According to rev-vdW-DF2, a freestanding sheet of tin oxide Sn₃O₄ (P2₁/c, no. 14) (thickness of 2 layers) has a directional harmonic mean hole mass ⟨1/m_h*⟩⁻¹ of 0.860 m_0. According to PET-OMAD-S (machine-learned potential), the (11-20) surface of V4InC2Sb (P-6m2) (6.1 Å film) has an E_surf of 2.11 J/m2. According to BLYP, the (110) surface plane of Hf-Pd-Au compound HfPd₂Au (P4/mmm, no. 123) (4.8 Å thick film) (remark: doubtful: it includes the strain energy of another functional's geometry) has an E_surf of 0.68 J/m2. According to PBEsol+DMFT, the lanthanum chromium arsenide LaCrAs₂ (R3̄m, no. 166) has a largest lasting magnetic moment of any d shell in the paramagnetic regime of 3.286 μ_B and a highest instantaneous on-site magnetic moment of the d electrons of 3.522 μ_B. At the DFT-PBEsol level, the (100) surface plane of Ge₅Si (P2₁, no. 4) (H-capped slab of thickness 11.8 Å) shows an electron affinity (EA) of 3.95 eV. At the vdW-DF-cx level, the (101) surface plane of Ca-Ni-Cu compound CaNi₂Cu₄ (I4/mmm, no. 139) (11.3 Å thick film) (remark: doubtful: it includes the strain energy of another functional's geometry) shows an E_surf of 2.10 J/m2. According to DFT (r2SCAN), a neutral vacant copper site in Ir-Cu-Al compound IrCu₂Al₃ (P4/mmm, no. 123) (24-atom supercell, elemental reference states) has an energy of formation of 0.22 eV. According to DFT (r2SCAN), aluminum at the platinum position (site 4 of 4) in Fe-Pt compound Fe₃Pt₅ (P2/m, no. 10) (1/20 substitution) (remark: doubtful: it includes the strain energy of another functional's geometry) has a substitutional energy of -0.91 eV. At the DFT-PBEsol level, the (111) surface of L12 TiIr3 (Pm-3m) (8.9 Å film) shows an E_surf of 2.88 J/m2. According to BEEF-vdW, ZrPdSn (P63/mmc) (remark: doubtful: it includes the strain energy of another functional's geometry) has an E_f of -0.63 eV/atom. According to BEEF-vdW, the (0001) surface plane of Mg-In compound Mg₂In₇ (P3̄1m, no. 162) (21.9 Å thick film) (remark: doubtful: it includes the strain energy of another functional's geometry) has an E_surf of 0.41 J/m2. At the DFT-PBEsol level, the (112̄0) surface plane of HfZrAsP (P3̄m1, no. 164) (3.7 Å thick film) shows a DOS near E_F (about ±0.2 eV) of 0.492 states/eV per atom. According to DFT (LDA), neutral interstitial tungsten in tantalum tungsten carbide Ta₃WC₃ (R3m, no. 160) (cell size N_atoms = 28) has a DOS near E_F (about ±0.4 eV) of 0.393 states/eV per atom. According to hybrid DFT (HSE06), the (111) surface plane of alpha′-Ag₃In (Pm3̄m, no. 221) (7.2 Å thick film) (remark: doubtful) has a workfunction of 4.38 eV. According to hybrid DFT (HSE06), the vanadium molybdenum oxide VMoO₅ (Cm, no. 8) has a DOS near E_F (about ±0.2 eV) of 0.113 states/eV per atom. According to r²SCAN+SOC, arsenic at the germanium position (next to 2 Ge, 2 Ni and 4 Pd) in palladium nickel germanide Pd₃NiGe₄ (Pm, no. 6) (1/16 substitution) has a DOS near E_F (about ±0.4 eV) of 0.307 states/eV per atom. At the WC level, NbSe2 (P63/mmc) shows a DOS near E_F (about ±0.4 eV) of 0.630 states/eV per atom. At the r²SCANh level, Rb2ScAgF6 (R-3) shows a V/N of 17.0 A^3/atom. At the DFT (LDA) level, the (10-10) surface of SrCa2O3 (P-3m1) (9.0 Å film) shows an E_vac − E_VBM of 2.66 eV. At the SevenNet-0 (machine-learned potential) level, the (11-20) surface of Ga3AlAs4 (P3m1) (8.0 Å film) shows an E_surf of 0.49 J/m2. According to r²SCAN+rVV10, hafnium at the vanadium position in VCl₂I (Amm2, no. 38) (1/8 substitution) has a spin polarisation near the Fermi level of 99.37 %, a net magnetic moment of the simulation cell (spin only) of 15 μ_B and a largest atomic spin magnetic moment of 2.171 μ_B. According to DFT-PBEsol, antimony at the silicon position in monoclinic Cu₂SiS₃ (1/6 substitution) has a substitutional energy of 2.01 eV. At the HISS level, CuAl2-type Ta2Ni (I4/mcm) shows a DOS near E_F (about ±0.4 eV) of 0.636 states/eV per atom. At the AM05 level, HfZrAu2Ge4 (P4mm) shows a DOS near E_F (about ±0.4 eV) of 0.434 states/eV per atom. At the DFT (r2SCAN) level, a neutral titanium-on-tantalum antisite defect (next to 1 Ti and 7 W) in Ti-Ta-W compound TiTa₆W₅ (Immm, no. 71) (cell size N_atoms = 24) shows an average nearest-neighbor outward relaxation at the defect site of -0.001 Å and a max. displacement of host atoms of 0.019 Å. According to DFT-PBEsol, the zirconium molybdenum oxide ZrMoO₄ (Cmmm, no. 65) has an E_f of -2.57 eV/atom. According to DFT (r2SCAN), a substitutional lutetium dopant in α-Sn (1/32 substitution) (remark: doubtful) has a substitutional energy of 0.80 eV. According to hybrid DFT (HSE06), the (001) surface plane of Rh-Pt compound RhPt₂ (I4₁/amd, no. 141) (17.4 Å thick film) has a workfunction of 5.55 eV. At the DFT-PBEsol level, germanium at the arsenic position in Ti₄AuAsN₂ (P6̄m2, no. 187) (1/4 substitution) shows a substitutional energy of 0.52 eV. According to r²SCAN+SOC, the (100) surface plane of barium platinum arsenide BaPt₂As₂ (I4/mmm, no. 139) (6.7 Å thick film) (remark: doubtful: it includes the strain energy of another functional's geometry) has an E_surf of 0.85 J/m2. At the mBEEF level, a slab model of the (110) surface of Ca-Zn-In compound Ca₅ZnIn₄ (approx. thickness 8 Å, Tl instead of the outermost In) shows a theoretical energy gap of 0.00 eV. According to hybrid DFT (HSE06), the (112̄0) surface plane of Mg₂Pb₃S₄Se (R3̄m, no. 166) (8.0 Å thick film) (remark: doubtful: the cells may differ in a second way, such as a distortion that only some of them made, so their differences needn't come from the stated change) has a theoretical energy gap of 2.43 eV.